Computed values

Compound; Symmetry; System; Method; Result
monoclinic RbHgF4; C2/c; -; r²SCAN shifted to the HSE06 gap; "theoretical absorption onset relative to the band gap 0.01 eV; photon energy at which the direct absorption coefficient reaches 10 μm⁻¹ 2.35 eV; 589 nm absorption coefficient due to k-conserving transitions 0.00 per μm; limiting efficiency of a 0.5-micrometre-thick solar cell based on the direct absorption spectrum 4.9 %"
tetragonal Sr2CuO2F2; I4/mmm; -; r²SCAN+U; "modulus of the copper nuclear quadrupole coupling e²Qq/h 37.4 MHz; highest Cu NQR frequency 18.7 MHz; EFG tensor eigenvalue Vzz for O 9.68 ×10²¹ V/m²; ηQ(O) 0.50; modulus of the oxygen nuclear quadrupole coupling e²Qq/h 5.99 MHz; highest O NQR frequency 1.72 MHz"
hexagonal Hf4SnC2P; P-6m2; -; r2SCAN meta-GGA; cell volume per atom 16.3 Å^3/atom
orthorhombic YbGa2Se4; Cccm; -; r²SCAN+rVV10; "C44 12.4 GPa; C55 26.4 GPa; C66 28.3 GPa"
hexagonal EuSi2; P6/mmm; Eu-151 Moessbauer spectrometry; r2SCAN meta-GGA; "isomer shift (IS) at the Eu site relative to EuF3 -8.3 mm/s; Mössbauer quadrupole coupling of europium 3.76 mm/s; EFG tensor eigenvalue Vzz for Eu 2.99 ×10²¹ V/m²; ηQ(Eu) 0.16"
monoclinic Ca6Au2N; P21/c; -; r2SCAN meta-GGA; "Bader volume averaged over Ca sites 17.7 Å3; Bader volume averaged over Au sites 59.7 Å3; Bader volume averaged over N sites 20.8 Å3"
K2Li2PdO4; C2/m; -; r²SCAN shifted to the HSE06 gap; "photon energy at which the direct absorption coefficient reaches 1 μm⁻¹ 2.88 eV; theoretical absorption onset relative to the band gap 0.27 eV; photon energy at which the direct absorption coefficient reaches 10 μm⁻¹ 3.64 eV; 589 nm absorption coefficient due to k-conserving transitions 0.00 per μm; limiting efficiency of a 0.5-micrometre-thick solar cell based on the direct absorption spectrum 5.1 %"
rhombohedral Li8HgGa2; R-3m; -; r2SCAN meta-GGA; "N_5d(EF) of Hg in states/(eV·Hg atom) 0.008; N_4s(EF) of Ga in states/(eV·Ga atom) 0.064; N_4p(EF) of Ga in states/(eV·Ga atom) 0.79"
orthorhombic Cs3CrF7; Pbam; -; r²SCAN+U; magnetic moment at the Cr site 1.63 Bohr magnetons
rhombohedral Sc4Ni2PdAg; R-3m; -; r2SCAN meta-GGA; "Ag 4d orbital occupancy per atom 9.7; mean energy of the filled silver 4d states measured from the Fermi level -5.75 eV"
cubic MgPdAgIn; F-43m; -; r2SCAN meta-GGA; "ε′(633 nm) -7.5; Im(ε) at 633 nm 1.5"
tetragonal ordered LiHg0.2Cd0.8; P4/mmm; -; r2SCAN meta-GGA; ρ × λ (worst axis) 10.9 ×10⁻¹⁶ Ω m²